We ran r2SCAN+rVV10 on rock-salt NaBr (Fm-3m, cubic) and found that its r2SCAN BTE phonon thermal conductivity κph in the direction of poorest heat conduction at 300 K is 3.72 W m-1 K-1, its relative coherence contribution to the lattice thermal conductivity at 300 K (BTE, r2SCAN) is 2 %, its r2SCAN Boltzmann-equation mean phonon linewidth relative to frequency at 300 K is 4.7 %, its max/min LTC anisotropy at 300 K (DFT-r2SCAN + BTE) is 1.00, its cutoff MFP giving half of the total lattice thermal conductivity at 300 K by the BTE with the r2SCAN meta-GGA is 17.8 nm and its isotropic average of the lattice thermal conductivity tensor at 300 K without isotopic disorder (phonon Boltzmann equation, r2SCAN meta-GGA) is 3.74 W m-1 K-1.
We ran HSE06 hybrid DFT on Dion–Jacobson layered perovskite CsBiNb2O7 and found that its computed band gap is 4.03 eV.
We ran r2SCAN meta-GGA on In5Sn3 (Pmma, orthorhombic) and found that its current spin polarisation (positive for majority spin) is 0.0 %, its smallest principal plasma frequency is 1.65 eV, its ωp (maximum over directions) is 5.78 eV, its ρ0λ is 23.3 10⁻¹⁶ Ω m², its best-axis ρλ product is 15.2 10⁻¹⁶ Ω m² and its highest ρλ among the transport axes is 109.3 10⁻¹⁶ Ω m².
We ran r2SCAN+rVV10, from the optical spectrum on LiCa2CuSb4 (P-4m2, tetragonal) and found that its ωp,intra is 4.96 eV.
We ran r2SCAN meta-GGA on ordered Na0.5Li0.5NbO3 (P-31c, trigonal) and found that its crystallographic density Dx is 4.27 g/cc, its E_compound − E_competing phases is 16 meV atom⁻¹ and its atomisation energy per atom is 6.01 eV/atom.
When CdAs2 (I4_122, tetragonal) is calculated with HSE06 hybrid DFT, the computed Eg (direct) is 1.50 eV.
We ran r2SCAN, averaged at 300 K on KCuSe (P6_3/mmc, hexagonal) and found that its average hole effective mass is 0.50 m0.
When Ba4Hg (Immm) is calculated with r2SCAN+rVV10, the crystallographic density Dx is 4.79 g/cc, the atomisation energy per atom is 2.16 eV/atom and the electronic density of states at the Fermi level N(EF) is 1.043 per eV per atom.